Computed values

Formula  Symmetry  Case  Functional  Remark  Result
orthorhombic LiGaSnSe₄  Ama2, #40  -  PBEsol  -  average volume per atom 25.6 Å^3/atom
CaSnC2O6  R-3  -1.5% biaxial strain in the (0001) plane  HSE06  -  cell parameter a 5.033 angstrom; unit-cell edge length c 18.11 angstrom; mass per unit volume 3.495 g/cm³; mean nearest-neighbour distance 1.514 angstrom; shortest O–neighbor distance in the first coordination shell 1.285 angstrom; longest O–neighbour distance in the first coordination sphere 1.285 angstrom
CaFe3O4  Pm-3m  spins up-up-down  HSEsol  -  largest atomic spin magnetic moment 3.519 Bohr magnetons
monoclinic Cu₃AuZn  C2/c, #15  -  PET-OMat-S (machine-learned potential)  -  E_f -0.08 eV per atom
VSTe  I212121  on the lattice of SnSTe  HSE06  -  magnetization M 0.33 μ_B/atom
rhombohedral CdSnO₃  R-3c, #167  -1% biaxial strain in the (0001) plane  SevenNet-0+D3(BJ) (machine-learned potential)  -  strain energy 2.627 meV atom⁻¹; avg. in-plane stress (+ = tension) -3.360 GPa
tetragonal Fe₄N₃  I4/mmm, #139  -  SevenNet-l3i5 (machine-learned potential)  without LO-TO splitting  top zone-centre optical mode 601 1/cm
tetragonal Pt₂Si₃  P-4c2, #116  -  LAK  -  DOS within ~0.4 eV of EF 0.356 states/eV per atom